Computed values

We ran HSE06 on r2SCAN geometries on an O atom (bonded to 1 In, 1 Ga and 2 Zn; 3.41 Å from the defect) at an O vacancy holding one H (charge +1; as H on metal; the missing O was bonded to 1 In, 1 Ga and 2 Zn; nearest metals Zn at 2.1 Å, Ga at 2.1 Å, In at 2.1 Å, Zn at 2.3 Å and Zn at 3.3 Å) in amorphous InGaZnO4 (remark: such values missed their lab check; a learned potential made the glass) and found that its ¹⁷O quadrupolar coupling constant C_Q is -3.07 MHz.